DFT results

Crystal	Space group	Case	Method	Result
Ca₃Ga₂N₄	C2/c, No. 15	-	r2SCAN+rVV10	heat of formation -0.99 eV/atom
BrOTl	Pmmn, No. 59	-	r2SCAN+rVV10	average volume per atom 22.9 Å³ per atom
BaTaO3	Pm-3m	wavelength: 496, thickness: 200	r2SCAN, from the optical spectrum	Drude plasma frequency 4.84 eV
BrClO₄Sr	Cm, No. 8	-	r²SCAN	static dielectric constant ε_0 7.5